When Sn vacancy in Sr6SnO8 (space group Fm-3m) is calculated with r²SCAN with HSE06 band edges, the zero-phonon line for electron capture in charge state -1 is 2.42 eV, the reorganisation energy λ for electron capture by a centre of charge -1 is 0.63 eV, the average phonon energy ⟨ħω⟩ for electron trapping at a defect of charge -1 is 38 meV, the lower-bound Huang-Rhys factor for capture of an electron by the defect with charge -1 is 16.4, the configuration-coordinate crossing-point barrier for electron capture by the -1 charge state is 1.26 eV and the emission maximum assuming radiative electron capture by a center of charge -1 is 1.79 eV. We ran HSE06 on a statistically disordered mixed crystal of CuAlTeSe (space group I-42d) and found that its theoretical band gap including spin-orbit coupling is 1.98 eV and its theoretical band gap bowing parameter is 0.96 eV. In experiments on PbZrO3 (Pbam), the density is 8.3 g/cm³. We ran r2SCAN on orthorhombic lead zirconate and found that its ΔE_hull is 34 meV atom⁻¹, its cohesive energy is 6.12 eV per atom, its D_calc is 8.00 g/cm^3 and its heat of formation with spin-orbit effects included is -2.648 eV per atom. When electron self-trapping in InGeS3 (space group P-31m) is calculated with r²SCAN+rVV10 (remark: no self-trapped carrier was found), the trapping energy E_trap is 0.00 eV. When a defect pair of beryllium replacing gallium and zinc replacing gallium in α-gallium nitride is calculated with HSE06 (remark: the host may rearrange around Be_Ga–Zn_Ga(+1)), the association energy for Fermi energy at the valence band edge (positive if bound) is 0.86 eV. When a defect pair of germanium replacing indium and the fluorine interstitial in cubic indium oxide is calculated with HSE06 (remark: Ge_In–F_i can rearrange into a lower defect; shallow levels aren't counted), the highest stable charge state q_max is 1 e and the most negative thermodynamically stable charge state is 0 e. We ran r²SCAN+rVV10 with HSE06 band edges on Sb on Te's site in α-As2Te3 (space group C2/m) (site 4i at 0.28 0 0.34) (remark: further charges may be stable) and found that its transition level ε(1+/1-) measured from the VBM is 0.05 eV and its transition level ε(1+/1-) measured down from the CBM is 0.71 eV. When the (110) surface plane of MnPd2As (space group Fm-3m) (top layer MnPd2As, then MnPd2As) is calculated with r2SCAN, the magnetization integrated within the sphere around each topmost Mn atom is 4.36 μ_B.